Within r²SCAN molecular dynamics, one impact of a neutral 4 eV Xe atom on clean (111) surface of platinum (45° off-normal incidence, aimed along a line 1.08 Å from one top-layer Pt atom and 1.87 Å from another, substrate temperature 0 K) (remark: one trajectory, not a mean) is found to have a maximum Xe penetration depth (measured from the highest target atom, negative above it) of -1.97 Å, a distance of closest approach between the projectile and any Pt atom of 2.41 Å and a max. recoil KE of any Pt slab atom of 0.34 eV.